{"formula": "AgCaCrF6", "sg": "P-31c", "xc": "r2SCAN+U", "remark": "the magnetic order is undecided", "magnetic moment [μB/atom]": 0.3}
{"formula": "AgMo2F14", "sg": "P-1", "xc": "r2SCAN+U", "remark": "the magnetic order is undecided", "magnetic moment [μB/atom]": 0.1}
{"formula": "HgBeSiS4", "sg": "I-4", "xc": "hybrid DFT (HSE06)", "theoretical Eg (direct) [eV]": 3.13}
{"formula": "Eu2PI", "sg": "R-3m", "xc": "r2SCAN+rVV10", "remark": "the magnetic order is undecided", "largest local moment [μ_B]": 6.80, "μ_0M_s [T]": 1.32, "magnitude of the spin polarization at the Fermi level [%]": 99, "E(lowest non-FM order) − E(FM) [meV per magnetic atom]": 3}
{"formula": "Th2SnSe5", "sg": "Amm2", "xc": "r2SCAN+rVV10", "enthalpy of formation [eV/atom]": -1.5}
{"formula": "MoAl9", "sg": "P63/m", "xc": "DFT (r2SCAN)", "ρ [g/cc]": 3.24, "energy relative to competing phases [meV atom⁻¹]": 221, "cohesion energy [eV/atom]": 3.73, "DOS at EF [per eV per atom]": 0.43}
{"formula": "NdCrO4", "sg": "I4_1/amd", "xc": "r2SCAN+U", "enthalpy of formation [eV/atom]": -2.7}
{"formula": "Na2NiPdF6", "sg": "P2_1/c", "xc": "r2SCAN+U", "atomic volume [Å³ per atom]": 12}
{"formula": "RbIn2Cl2F5", "sg": "I4/mmm", "xc": "r2SCAN+rVV10", "atomic volume [Å³ per atom]": 20}
{"formula": "Ni2Ta6C3S6", "sg": "P-3m1", "case": "compare: mixture", "xc": "RPBE", "V_RPBE [Å³ per atom]": 16.08, "energy of formation E_f at the RPBE level [eV/atom]": -0.734}
{"formula": "Rb3V(O2)4", "sg": "I-42m", "xc": "r2SCAN+U", "magnetic moment [μB/atom]": 0.0}
{"formula": "Ca3Be2F10", "sg": "P-1", "xc": "DFT-PBE", "ρ [g/cc]": 2.77, "energy relative to competing phases [meV atom⁻¹]": 46, "cohesion energy [eV/atom]": 5.26}